DFT results

At the DFT-r2SCAN level, BaCu₂ (P6/mmm, No. 191) (element: H) shows a theoretical band gap once filled with H of 1.74 eV.

At the DFT-r2SCAN level, LuPdIn (P6̄2m, No. 189) (element: H) shows a theoretical band gap once filled with H of 0.00 eV.